Simulation summary

1. Hf3Mo (Immm, orthorhombic), on the lattice of Ti3Mo: rMS-RPBEl computed E_gap 0.0 eV
2. lutetium digermanate (C2/m, monoclinic): r2SCAN+D3(BJ) electron band mass 0.41 m_0
3. ordered HgSi0.75Ge0.25Te (P3m1, trigonal): rVV10 incompressibility 14 GPa
4. LaSbO3 (R3m, rhombohedral): DFT (r2SCAN) calculated density 4.979 g/cm3, mean nearest-neighbour distance 2.044 angstrom, lattice parameter a 6.595 angstrom, c-axis length 8.198 angstrom, average of the 3 shortest interatomic distances from the Sb site 1.972 angstrom
5. SnGeCO6 (P312, trigonal): DFT (PBEsol) computed minimum direct band gap 1.151 eV
6. CsTl2NbTe4 (I-42m, tetragonal): mBEEF hole eff. mass (directional harmonic avg.) 0.609 m_0
7. LuInNb2O8 (Cm): DFT (r2SCAN) softest optical mode frequency at q = 0 (negative if unstable) 62.34 1/cm, average ε_∞ 4.124, n_∞ (orientational average) 2.031
8. SrAg5Ga (I-4m2): hybrid DFT (HSE06) (remark: doubtful: it includes the strain energy of another functional's geometry) ΔH_f -0.2 eV atom⁻¹
9. Mn4STe3 (R3m): PET-OMat-S (machine-learned potential) (remark: not the ground state) volume 29 Å³ per atom
10. NbAgCo3Ni (R3m, rhombohedral), +1.5% biaxial strain in the (0001) plane: MS0 total magnetic moment per atom 0.5 μB per atom
11. Mg2CdZnSe2S2 (C2): DD-r2SCANH computed E_gap 3.7 eV
12. ordered Cd0.5Hg0.5Se0.25S0.5Te0.25 (Pm, monoclinic), +2% uniaxial strain along [010]: DFT (PBEsol) softest optical mode frequency at q = 0 (negative if unstable) 15.91 1/cm